Crystal & Symmetry & Theory & Result \\
\hline
monoclinic V2FePt8 & C2/m, no. 12 & DFT (r2SCAN) & sizes of spin moments (with spin-orbit coupling, V) 1.11 μB; sizes of spin moments (with spin-orbit coupling, Fe) 3.46 μB; net spin moment (with spin-orbit coupling) 1.90 μB per formula unit \\
Rb5PtAs2 & P63/mmc & r2SCAN+rVV10 & sizes of spin moments (with spin-orbit coupling, Pt) 0.28 μB \\
rhombohedral Na2LiNpBr6 & R3, no. 146 & r2SCAN+rVV10 & sizes of spin moments (with spin-orbit coupling, Np) 3.62 μB; net spin moment (with spin-orbit coupling) 3.88 μB per formula unit \\
monoclinic Cs3UI2Cl6 & C2/m, no. 12 & r2SCAN+U & sizes of spin moments (with spin-orbit coupling, U) 1.05 μB; net spin moment (with spin-orbit coupling) 0.93 μB per formula unit \\
trigonal TlCrSnBr6 & P312, no. 149 & r2SCAN+U+rVV10 & sizes of spin moments (with spin-orbit coupling, Cr) 2.91 μB \\
rhombohedral Rb2NaAmI6 & R-3m, no. 166 & r2SCAN+rVV10 & sizes of spin moments (with spin-orbit coupling, Am) 5.80 μB; net spin moment (with spin-orbit coupling) 5.87 μB per formula unit \\
monoclinic FeNi6Pt2 & C2/m, no. 12 & DFT (r2SCAN) & sizes of spin moments (with spin-orbit coupling, Fe) 3.17 μB; sizes of spin moments (with spin-orbit coupling, Ni) 0.81 μB; sizes of spin moments (with spin-orbit coupling, Pt) 0.27 μB; net spin moment (with spin-orbit coupling) 8.04 μB per formula unit \\
rhombohedral Cs2Cu3AcF12 & R-3m, no. 166 & DFT (r2SCAN) & sizes of spin moments (with spin-orbit coupling, Cu) 0.95 μB; net spin moment (with spin-orbit coupling) 3.99 μB per formula unit \\
rhombohedral Ca2LaUS6 & R3, no. 146 & r2SCAN+rVV10 & sizes of spin moments (with spin-orbit coupling, U) 1.10 μB \\
orthorhombic Mn2Pd3Au3 & Immm, no. 71 & DFT (r2SCAN) & sizes of spin moments (with spin-orbit coupling, Mn) 4.13 μB; net spin moment (with spin-orbit coupling) 8.66 μB per formula unit \\
monoclinic Cs2Ag2UTe4 & C2/m, no. 12 & r2SCAN+rVV10 & sizes of spin moments (with spin-orbit coupling, U) 2.10 μB; net spin moment (with spin-orbit coupling) 1.94 μB per formula unit \\
monoclinic NpPO4 & P21/c, no. 14 & r2SCAN+U & sizes of spin moments (with spin-orbit coupling, Np) 3.41 μB; net spin moment (with spin-orbit coupling) 1.94 μB per formula unit \\
tetragonal NbFe2Pt3 & P4/mmm, no. 123 & DFT (r2SCAN) & sizes of spin moments (with spin-orbit coupling, Fe) 3.31 μB \\
tetragonal Mn6RuPt & P4/mmm, no. 123 & DFT (r2SCAN) & sizes of spin moments (with spin-orbit coupling, Ru) 0.21 μB; net spin moment (with spin-orbit coupling) 7.60 μB per formula unit \\
rhombohedral RbAmO2 & R-3m, no. 166 & DFT (r2SCAN) & sizes of spin moments (with spin-orbit coupling, Am) 5.27 μB; net spin moment (with spin-orbit coupling) 5.83 μB per formula unit \\
cubic Ce6PuCoSn2 & Fm-3m, no. 225 & DFT (r2SCAN) & sizes of spin moments (with spin-orbit coupling, Ce) 0.29 μB; sizes of spin moments (with spin-orbit coupling, Co) 0.37 μB \\